DFT results

Calculations on the reaction RuCp2 → C10H9Ru* + H* (by C-H scission; RuCp2 = bis(cyclopentadienyl)ruthenium) at a full inhibitor layer of bis(dimethylamino)dimethylsilane (bound by SiMe2(NMe2)2 → SiC6H17N2* + ½ H2; 1.9 per nm²) on pristine Ru(0001) (1.57 nm² slab cell, gas phase at 10 Pa) with transition-state theory on optB88-vdW//r2SCAN+rVV10 (remark: not checked against measurements; an unconfirmed saddle; assumes that the H is carried off; the inhibitors move aside, over an unknown barrier; with estimated vibrations) yield a log10(net TOF / s⁻¹) at 150 °C, without competing reactions of -7.2, a log10(net TOF / s⁻¹) at 250 °C, without competing reactions of -5.9 and a log10(net TOF / s⁻¹) at 350 °C, without competing reactions of -5.0.